Computed values

At the ωB97M-V/SMD//B3LYP-D4 with no outer waters level, the aqueous conversion of [Zn(CH2N5)2(OH)(H2O)]⁻ (distorted tetrahedral, singlet, ligand bound by 2 ring N) to [Zn(CH2N5)2(OH)(H2O)2]⁻ (trigonal bipyramidal, singlet, ligand bound by 2 ring N) (balanced by liquid water; ligand, in any protonation state: 5-aminotetrazolate) (remark: not checked against measurements) shows a standard Gibbs energy change at 25 °C of 12.7 kJ/mol. According to LC-ωPBE-D3(BJ)/SMD//B3LYP-D4 with no outer waters, the aqueous conversion of [RuO2(C6H6O7)(H2O)] (trigonal bipyramidal, triplet, ligand bound by 1 alcohol O and 1 carboxyl O, protonated at carboxyl O ×2) to [RuO(C6H6O7)(OH)2] (square pyramidal, singlet, ligand bound by 1 alcohol O and 1 carboxyl O, protonated at carboxyl O ×2) (balanced by liquid water; ligand, in any protonation state: citrate) (remark: not checked against measurements) has a standard Gibbs energy change at 25 °C of -7.4 kJ/mol. At the ωB97M-V/SMD//B3LYP-D4 with no outer waters level, the aqueous conversion of [Ce(C2H5O7P2)(H2O)6] (dodecahedral, doublet, ligand bound by 2 phosphoryl O, protonated at alcohol O and phosphoryl O) to [Ce(C2H5O7P2)(H2O)7] (capped square antiprismatic, doublet, ligand bound by 2 phosphoryl O, protonated at alcohol O and phosphoryl O) (balanced by liquid water; ligand, in any protonation state: 1-hydroxyethane-1,1-diphosphonate) (remark: not checked against measurements) shows a standard Gibbs energy change at 25 °C of 15.7 kJ/mol. At the PBE0-D3(BJ)/SMD//B3LYP-D4 with no outer waters level, the aqueous conversion of [Pb(C2H7NO)(OH)]⁺ (distorted trigonal pyramidal, singlet, ligand bound by 1 alcohol OH and 1 amine N, protonated at coordinated alcohol O) to [Pb(C2H7NO)(OH)(H2O)]⁺ (trigonal pyramidal, singlet, ligand bound by 1 amine N, protonated at alcohol O) (balanced by liquid water; ligand, in any protonation state: ethanolamine) (remark: not checked against measurements) shows a standard Gibbs energy change at 25 °C of 2.6 kJ/mol. At the ωB97M-V/SMD//B3LYP-D4 with no outer waters level, the aqueous conversion of [Cu(C2H4NO2)(H2O)] (distorted T-shaped, singlet, ligand bound by 1 O on N and 1 carbonyl O, protonated at amide N) to [Cu(C2H4NO2)(H2O)] (linear, singlet, ligand bound by 1 amide N, protonated at O on N) (ligand, in any protonation state: acetohydroxamate) (remark: not checked against measurements) shows a standard Gibbs energy change at 25 °C of -3.4 kJ/mol. At the r²SCAN-D4/SMD//B3LYP-D4 with no outer waters level, the aqueous conversion of [TeO(C2HO4)2(OH)3]⁻ (octahedral, singlet, ligand bound by 2 carboxyl O, protonated at carboxyl O ×2) to [TeO(C2O4)2(OH)]⁻ (octahedral, singlet, ligand bound by 4 carboxyl O) (balanced by liquid water; ligand, in any protonation state: oxalate) (remark: not checked against measurements) shows a standard Gibbs energy change at 25 °C of -26.1 kJ/mol. According to ωB97M-V/SMD//B3LYP-D4 with no outer waters, the aqueous conversion of [Ru(C2H3O2)(OH)(H2O)4] (octahedral, singlet, ligand bound by 1 carboxyl O) to [Ru(C2H3O2)(OH)(H2O)3] (octahedral, singlet, ligand bound by 2 carboxyl O) (balanced by liquid water; ligand, in any protonation state: acetate) (remark: not checked against measurements) has a standard Gibbs energy change at 25 °C of 8.6 kJ/mol. According to ωB97M-V/SMD//B3LYP-D4 with 12 explicit outer waters and a learned potential's vibrations, the aqueous conversion of [Mn(C3H2O4)(OH)(H2O)4]⁻ (octahedral, sextet, ligand bound by 1 carboxyl O) to [Mn(C3H2O4)(OH)(H2O)2]⁻ (trigonal bipyramidal, sextet, ligand bound by 2 carboxyl O) (balanced by liquid water; ligand, in any protonation state: malonate) (remark: not checked against measurements; unsure by about 10 kJ/mol) has a standard Gibbs energy change at 25 °C of 16.0 kJ/mol.